Simulation summary

hexagonal K6MnS4 (#186) | r2SCAN+rVV10 | ratio of bulk modulus to shear modulus: 2.07 | longitudinal sound velocity: 4.42 km s⁻¹ | transverse wave speed cT: 2.39 km s⁻¹ | average sound velocity: 2.67 km s⁻¹ | Debye temperature (ΘD): 260 K | glass limit of κ_lat: 0.55 W/mK
monoclinic UO2(IO3)2 (#14) | r²SCAN | electron effective mass along the a axis: 6.8 m_0 | electron mass parallel to the b-axis: 50 m_0
hexagonal Ti3Ni2Cu3 (#189) | r²SCAN | reflectance (λ = 450 nm): 55 % | reflectance (λ = 550 nm): 52 % | reflectance (λ = 633 nm): 56 % | reflectance (λ = 650 nm): 56 %
triclinic Ag2Cu3Cl8 (#2) | r²SCAN | magnetization M: 0.00 μB per atom
tetragonal NiHf2N2 (#139) | r²SCAN | 400–700 nm absorption cross section per volume of a sphere in water in the small-particle limit: 19 μm²/μm³ | 700–1350 nm absorption cross section per volume of a sphere in water in the small-particle limit: 12 μm²/μm³
RhIr4Al5 (P4/mmm) | r²SCAN (remark: metallic, and in good metals electrons carry most of the heat) | κel at 300 K from the Wiedemann–Franz relation: 170 W/mK | ratio of bulk modulus to shear modulus: 1.88 | longitudinal sound velocity: 5.78 km s⁻¹ | transverse wave speed cT: 3.22 km s⁻¹ | average sound velocity: 3.59 km s⁻¹ | Debye temperature (ΘD): 450 K | glass limit of κ_lat: 1.2 W/mK
hexagonal BaIn2P2 (#194) | r2SCAN+rVV10 | average Bader charge of Ba: 1.31 e | average Bader charge of In: 0.63 e | average Bader charge of P: -1.29 e
tetragonal Rb2Li2TiSe4 (#132) | r2SCAN+rVV10 | average Bader charge of Rb: 0.82 e | average Bader charge of Li: 0.87 e | average Bader charge of Ti: 1.64 e | average Bader charge of Se: -1.26 e
tetragonal Ba2ZrWO6 (#139) | r2SCAN+U | average Bader charge of Ba: 1.58 e | average Bader charge of Zr: 2.60 e | average Bader charge of W: 2.50 e | average Bader charge of O: -1.38 e
AgMn2SnSe4 (I-42m) | r2SCAN+rVV10 | magnitude of the spin contribution to the manganese magnetic moment in the presence of SOC: 4.24 μ_B | net spin magnetic moment including spin–orbit interaction: 9.02 μB per formula unit
Sr3Pt3Cu (C2/m) | r²SCAN | N(EF) including spin-orbit coupling: 0.28 per eV per atom
tetragonal Rb2TlAg2Br7 (#139) | r2SCAN+rVV10 | Ag 4d-band center vs. EF (occupied states): -3.85 eV | number of 4p electrons per bromine atom in filled states: 5.5 | Br 4p-band center vs. EF (occupied states): -2.01 eV
ZrNi2Cu (Pmmn) | r²SCAN (remark: metallic, and in good metals electrons carry most of the heat) | ratio of bulk modulus to shear modulus: 3.12 | longitudinal sound velocity: 5.36 km s⁻¹ | transverse wave speed cT: 2.54 km s⁻¹ | average sound velocity: 2.86 km s⁻¹ | Debye temperature (ΘD): 359 K | glass limit of κ_lat: 1.0 W/mK
monoclinic C15H17Cl2NO (#9) | r2SCAN+rVV10 | average Bader charge of C: 0.14 e | average Bader charge of H: 0.03 e | average Bader charge of O: -1.12 e | average Bader charge of N: -1.09 e | average Bader charge of Cl: -0.23 e
orthorhombic Yb2In (#62) | r²SCAN | Im ε_inter at ħω = 0.5 eV: 60 | Im ε_inter at ħω = 0.75 eV: 33 | Im ε_inter at ħω = 1 eV: 30 | Im ε_inter at ħω = 1.25 eV: 29 | Im ε_inter at ħω = 1.5 eV: 23 | Im ε_inter at ħω = 2 eV: 18
L12 FePt3 (Pm-3m) | r²SCAN | Im ε_inter at ħω = 3 eV: 17 | Im ε_inter at ħω = 5 eV: 5.3